{"compound": "Al(C2H5)Cl on Al-terminated D0₂₃-ZrAl3(110)", "method": "rev-vdW-DF2", "d_min(Al–Zr), adsorbate Al to surface Zr [Å]": 2.80, "shortest Al_ads–Al_surf distance [Å]": 2.86, "d_min(Cl–Al), adsorbate Cl to surface Al [Å]": 2.38, "r(Al–C) within the adsorbate [Å]": 1.98, "max. C-H bond length (adsorbate) [Å]": 1.11, "C–C bond length in the adsorbate [Å]": 1.54}